{"formula": "Y3RhNi", "sg": "P21/m, no. 11", "xc": "GGA-PBEsol", "lowest q = 0 optical phonon frequency ν_opt (minus sign if imaginary) [cm-1]": 65.17}
{"formula": "MoPd12(001) surface", "sg": "Im-3, no. 204", "case": "11.0 Å thin film", "xc": "r²SCAN", "E_surf [J/m²]": 1.82}
{"formula": "Cd3Zn2Se2Te3", "sg": "R3m, no. 160", "xc": "GGA-PBEsol", "computed min. direct gap [eV]": 0.323}
{"formula": "Pt3Au", "sg": "Pmmm", "case": "(110) surface, 4.6 Å film", "xc": "r2SCAN+SOC", "work function [eV]": 5.62}
{"formula": "Ca2Ir3Si", "sg": "R-3m, no. 166", "case": "neutral iridium-on-silicon antisite defect (IrSi), 24-atom cell, chemical potentials of the pure elements", "xc": "BLYP", "remark": "doubtful: it includes the strain energy of another functional's geometry", "formation energy E_f [eV]": 0.97}
{"formula": "CaLaSi2(001) surface", "sg": "Cmcm, no. 63", "case": "9.8 Å thin film", "xc": "r²SCAN", "avg. NN distance rNN [Å]": 2.731, "distance between the top and bottom atomic planes of the slab [Å]": 8.764, "minimum interatomic distance [Å]": 2.370}
{"formula": "MoCo5", "sg": "R-3c", "case": "neutral Co-on-Mo antisite, 36-atom cell, Mo-rich", "xc": "r²SCAN", "formation energy E_f [eV]": -0.86}
{"formula": "Pd2Cu2Sn(100) surface", "sg": "C2/m, no. 12", "case": "12.6 Å thin film", "xc": "r²SCAN", "density of electronic states g(E) within roughly 0.2 eV on either side of the Fermi level [states/eV per atom]": 0.382}
{"formula": "Mg4Hf3ZrRh4Ga4", "sg": "P-43m, no. 215", "xc": "GGA-PBEsol", "remark": "doubtful: the k-mesh, or the interpolation on it, may be too coarse", "reflectance (589 nm) [%]": 44.02, "n(589 nm)": 3.257, "extinction coefficient κ (λ = 589 nm)": 2.270}
{"formula": "ZrPdIn2(110) surface", "sg": "P4/mmm, no. 123", "case": "4.5 Å thin film", "xc": "MVS", "density of electronic states g(E) within roughly 0.2 eV on either side of the Fermi level [states/eV per atom]": 0.904}
{"formula": "Ga5P4Sb", "sg": "Cm", "xc": "r2SCAN+SOC", "computed min. direct gap [eV]": 1.157}
{"formula": "MoB", "sg": "I41/amd", "case": "(100) surface, 7.8 Å film", "xc": "SevenNet-l3i5 (machine-learned potential)", "E_surf [J/m²]": 3.21}
{"formula": "Zr4NiGa", "sg": "P4/mcc, no. 124", "xc": "GGA-PBEsol", "formation energy from the elements [eV per atom]": -0.40}
{"formula": "Sb2AsS2", "sg": "C2/m, no. 12", "case": "cobalt at the arsenic position (CoAs), substituted fraction x = 1/6", "xc": "HSE", "computed maximum gap around the Fermi energy [eV]": 0.571, "computed E_LUMO − E_HOMO [eV]": 0.571}
{"formula": "Ag3TeS3", "sg": "P21/m", "case": "(001) surface, 8.1 Å film", "xc": "r2SCAN+SOC", "work function [eV]": 5.11}
{"formula": "Ra2AuO3", "sg": "Immm, no. 71", "xc": "r²SCAN", "average volume per atom [Å³/atom]": 19.9}